First-principles data

r2SCAN+U run on CoMnP4O12 (space group C2/c, #15) finished: energy above hull = 0.0 meV/atom, density = 3.24 g/cm³